{"compound": "Ag3Cl5F", "space_group": "Imm2, No. 44", "method": "r²SCAN+D3(BJ)", "Cl–neighbour distance averaged over the 2 closest atoms [Å]": 2.441}
{"compound": "Rb2O4ICl", "space_group": "C2/m, No. 12", "method": "HSE06", "Cl–neighbour distance averaged over the 2 closest atoms [Å]": 1.555, "I–neighbour distance averaged over the 2 closest atoms [Å]": 1.853}
{"compound": "KCdFBrCl", "space_group": "Pm, No. 6", "method": "HSE06", "Cl–neighbour distance averaged over the 2 closest atoms [Å]": 2.689, "Br–neighbour distance averaged over the 2 closest atoms [Å]": 2.790}
{"compound": "Cs4Sn2BrCl3I4", "space_group": "C2/m, No. 12", "method": "HSE06", "Cl–neighbour distance averaged over the 2 closest atoms [Å]": 2.815, "Br–neighbour distance averaged over the 2 closest atoms [Å]": 2.939}
{"compound": "TiAlBrCl5", "space_group": "P1, No. 1", "method": "r²SCAN", "Cl–neighbour distance averaged over the 2 closest atoms [Å]": 2.394}
{"compound": "Cs2Ca2H2ClF3", "space_group": "Fmmm", "method": "HSE06", "Cl–neighbour distance averaged over the 2 closest atoms [Å]": 2.721}
{"compound": "KV2Br5Cl", "space_group": "Cm, No. 8", "method": "r²SCAN", "Cl–neighbour distance averaged over the 2 closest atoms [Å]": 2.426, "Br–neighbour distance averaged over the 2 closest atoms [Å]": 2.591}